Computed values

| compound | symmetry | case | functional | remark | result |
|---|---|---|---|---|---|
| beta-Si3N4 | P63/m | C on Si's site next to P on Si's site, in its lowest form at each charge | HSE | not checked against measurements | change in formation energy at a hydrostatic volume change of -1.5% (charge -1, Fermi level at the valence band top) -139 meV; change in formation energy at a hydrostatic volume change of +1.5% (charge -1, Fermi level at the valence band top) 126 meV; change in formation energy at -2% biaxial strain in the (001) plane (charge -1, Fermi level at the valence band top) -488 meV; change in formation energy at +2% biaxial strain in the (001) plane (charge -1, Fermi level at the valence band top) 385 meV; change in formation energy at -1% strain under uniaxial stress along [100] in the most favourable orientation (charge -1, Fermi level at the valence band top) -91 meV; change in formation energy at +1% strain under uniaxial stress along [100] in the most favourable orientation (charge -1, Fermi level at the valence band top) 44 meV |
| hydroxylated monoclinic HfO2(-111), with 2.3 terminal OH and 2.3 bridging OH per nm² | - | C atom (bonded to 3 H and C) of intact adsorbed HexSH, coverage 0.76 per nm² | r2SCAN ΔSCF on r2SCAN+rVV10 geometries | its lab check passed, but had no case like this | core-level C 1s binding energy (from the vacuum level of the adsorbate-free surface, calibrated to one measured line) 289.69 eV |
| gaseous GaMe2(nPr) | - | name: dimethyl(propyl)gallium | PBE0-D3(BJ)//ωB97X-D3(BJ) | not checked against measurements; the ion is at best metastable | adiabatic electron affinity -0.07 eV; anion vertical detachment energy 0.70 eV |
| La–Ce co-doped polar o-phase HfO2 (Pca2_1) with La on 6.25% and Ce on 3.12% of cation sites, compensated by vacancies on 1.56% of O sites | - | stress-free cell, one SQS of composition Hf29La2CeO63, uniform +P to -P reversal, polar ↔ spacer layers | r2SCAN+rVV10 | not checked against measurements; another path to the same state is lower | switching barrier 82.1 meV per formula unit |
| gas-phase reaction [Li(OEt)]2 → 2 Li(OEt) | - | - | CCSD(T)//PBE0-D3(BJ) | not checked against measurements | dissociation enthalpy at 298 K 241.1 kJ/mol |
| EI fragmentation pathway TiO + e⁻ → Ti⁺ + O + 2e⁻ (gas phase) | - | - | CCSD(T)//ωB97X-D3(BJ) | not checked against measurements; a large triples correction | thermochemical threshold energy at 0 K 13.90 eV |
| EtCp adsorbed on Rh(111) | - | - | rev-vdW-DF2 | - | net Bader charge on the adsorbate -0.13 e; work function change on adsorption (one adsorbate per 1.01 nm²) -1.12 eV; highest harmonic wavenumber of the adsorbate 3088 cm-1 |
| Mo | Im-3m | solute Mn on the (110) surface, unreconstructed, with the step along [1-11], on the vicinal (5 4 -1) surface with terraces 11.5 Å wide, one Mn per 8.1 Å of step, relative to Mn in place of a top-layer Mo atom in the terrace's middle | RPBE on rescaled PBEsol geometries | not checked against measurements; a single point with large forces left, so relaxing it would change the energy | site energy (in place of a step-edge Mo atom) -0.16 eV; site energy (in place of a top-layer Mo atom at the step's foot) 0.37 eV; site energy (attached to the step as an adatom, with the extra Mo atom at the bulk's energy) -0.04 eV; site energy (as an adatom on the terrace, with the extra Mo atom at the bulk's energy) 0.59 eV |